{"formula": "L12 CoNi3", "sg": "Pm-3m", "xc": "r2SCAN", "avg. Bader vol. (Co) [Å^3]": 10.4, "avg. Bader vol. (Ni) [Å^3]": 10.7}
{"formula": "Sr3Ru2O9", "sg": "P-1", "xc": "r2SCAN", "avg. Bader vol. (Sr) [Å^3]": 16.7, "avg. Bader vol. (Ru) [Å^3]": 9.6, "avg. Bader vol. (O) [Å^3]": 13.9}